PBEsol+DMFT at 600 K with U = 2.5 eV, J = 0.51 eV and a fixed double counting gives Mo5Nb6Rh (Immm, orthorhombic) (u: 2.5, j: 0.51, double counting: fixed, kelvin: 600) a magnetic ions' share of the states at the poorer edge of the gap by DMFT, taken as 0 if there is no gap or a wide band sets it of 0.00 %.

DFT (r2SCAN) predicts that SbSc2Sn (R-3m, rhombohedral) has an energy of formation of -0.8 eV/atom.

In experiments on Sb2O5 (phase not stated), the band gap is 3.0 eV (anodic passive film on the metal). hybrid DFT (HSE06) gives Sb2O5 (diantimony pentoxide) (C2/c, monoclinic) a computed band gap of 2.4 eV.

r²SCAN+rVV10 predicts that HgRbSb (P63/mmc, hexagonal) has a shear modulus of 16 GPa and a Young's modulus of 40 GPa.

spin-polarised G0W0 from HSE06 gives MoO5Ta (C2/c, monoclinic) a margin from the conduction edge up to the lowest empty d level by G0W0 from HSE06 of 0.00 eV.

DFT (r2SCAN) gives the B4HfTa2(017) surface (Immm, orthorhombic) a surface energy of 3.5 J/m2.

hybrid DFT (HSE06) gives Mn3O6Pa (P1, triclinic) a computed least direct gap of 3.37 eV.

DFT (r2SCAN) gives GaGdZn (P63/mmc, hexagonal) a bulk modulus of 77 GPa.